Crystal  System  Functional  Remark  Result
the reaction Ru(EtCp)* → Ru* + (EtCp)* on Al/Ru-terminated RuAl(110)  -  r²SCAN+rVV10//rev-vdW-DF2  this method puts whole depositions too far uphill; the slab's lower magnetic state isn't used  reaction energy (each species adsorbed separately) 0.97 eV
(100) silicon with a 2×1 dimer reconstruction and every dimer atom singly H-terminated  etch step (*Si)SiI3 → *SiI + SiI2(g) (SiI2 leaving; once the site has reacted with 2 HI), cell area 1.18 nm²  rev-vdW-DF2//r²SCAN+rVV10  not checked against measurements; may include the relief of strain in an etched pit  reaction energy (to the adsorbed products, before desorption) 0.71 eV
the reaction Si3H8* → SiH3SiH2* + SiH3* on Ni-terminated δ-Ni2Si(100) (axes b < a < c) precovered with 5.7 Cl per nm²  1.05 nm² cell  rev-vdW-DF2  not checked against measurements; an adsorbed state may be short-lived; it may split as it lands; the layer rearranges into a higher form than its reference, and a lower one may exist; an adsorbate has partly split  reaction energy (each species adsorbed separately) -1.59 eV
the reaction CH2C(C)NH2* → CHC(C)NH2* + H* on Co/Si-terminated CoSi2(110)  -  rev-vdW-DF2  not checked against measurements  reaction energy (each species adsorbed separately) 0.10 eV